crystal  case  functional  isotropic part of the nitrogen-14 hyperfine tensor [MHz]  nitrogen-14 anisotropic hyperfine parameter (A∥ − a)/2 [MHz]  ¹⁴N nuclear quadrupole coupling constant [MHz]  integrated spin magnetization in the atom's Voronoi volume [electrons]
β-silicon nitride  Fe interstitial defect, charge -2, spin 1, about Cs symmetry, nucleus: N with 3 Si at 1.75 to 1.79 Å, 2.45 Å from the atom with the most spin  DD-PBE0 on HSE06 geometries  2.06  0.57  -1.66  0.006